Simulation summary

formula & space group & functional & non-SOC r2SCAN band gap [eV] \\
\hline
Na2Ta2(P2O7)3 & P6_3/m, no. 176 & DFT-r2SCAN & 4.08 \\